DFT results

## Cu₂NiSiO₄ [P2/m]
vdW-DF-cx results
remark: doubtful: it includes the strain energy of another functional's geometry
formation energy: -1.42 eV per atom

## KRbAg2O4 [Amm2], at 5 GPa
r2SCAN results
volume: 16.4 Å³ per atom